formula & system & method & remark & result \\
\hline
MgO & Li-Sc pair (LiMg–ScMg), charge +1, spin 1/2, about Cs symmetry, nucleus: Sc with 6 O at 2.06 to 2.13 Å, part of the defect, 3.6 Å from the atom with the most spin & HSE & not checked against measurements; HSE06, which gave the structure, may spread the hole too far & nuclear quadrupole coupling constant of ⁴⁵Sc 2.92 MHz; quadrupolar asymmetry parameter η$_Q$ 0.36 \\
monoclinic ZrO$_2$ & Nb-Sc pair (NbZr–ScZr), charge -1, spin 1/2, about C1 symmetry, nucleus: Sc with 7 O at 2.07 to 2.32 Å, part of the defect, 3.87 Å from the atom with the most spin & PBEsol on HSE06 geometries & not checked against measurements & nuclear quadrupole coupling constant of ⁴⁵Sc -8.68 MHz \\
GaN & Mn-Sc pair (MnGa–ScGa), charge 0, spin 2, about Cs symmetry, nucleus: Sc with 4 N at 2.05 to 2.09 Å, part of the defect, 3.17 Å from the atom with the most spin & HSE & not checked against measurements & nuclear quadrupole coupling constant of ⁴⁵Sc -6.09 MHz; quadrupolar asymmetry parameter η$_Q$ 0.42 \\
monoclinic HfO$_2$ & C-Sc pair (CO–ScHf), charge 0, spin 1/2, on the O site with 3 Hf at a mean 2.08 Å, about C1 symmetry, nucleus: Sc with 6 O at 2.11 to 2.22 Å and 1 C at 2.29 Å, part of the defect, 2.29 Å from the atom with the most spin & r2SCAN on HSE06 geometries & not checked against measurements & nuclear quadrupole coupling constant of ⁴⁵Sc -9.41 MHz \\